{"formula": "4H-SiC", "sg": "P63mc, #186", "case": "Mg_Si–S_C center, 4H polytype, charge +1, spin 1/2, on the quasi-cubic site of C and the quasi-cubic site of Si, about C1 symmetry, nucleus: Si with 4 C at 1.87 to 1.91 Å, 1.87 Å from the atom with the most spin", "xc": "PBEsol on HSE06 geometries", "remark": "the isotropic part lacks core polarization", "isotropic ²⁹Si hyperfine coupling a [MHz]": 13.7, "axial ²⁹Si hyperfine coupling b (A∥ = a + 2b) [MHz]": -0.01}
{"formula": "diamond cubic Si", "sg": "Fd-3m", "case": "N on Si's site next to S on Si's site, charge 0, spin 1/2, about C3v symmetry, nucleus: Si with 4 Si at 2.35 to 2.36 Å, 3.84 Å from the atom with the most spin, mean of 3 alike", "xc": "HSE06 hybrid DFT", "remark": "the cell is far too small for this state; sensitive to the k-mesh; the isotropic part lacks core polarization", "isotropic ²⁹Si hyperfine coupling a [MHz]": -12.6, "axial ²⁹Si hyperfine coupling b (A∥ = a + 2b) [MHz]": -0.51}